{"formula": "BePbCsCl5", "sg": "No. 15", "xc": "r²SCAN+rVV10", "principal EFG component V_zz at the Be site [×10²¹ V/m²]": -0.028, "Be-site field-gradient asymmetry parameter": 0.50, "abs(C_Q) for Be [MHz]": 0.036, "highest nuclear quadrupole resonance frequency of beryllium [MHz]": 0.019}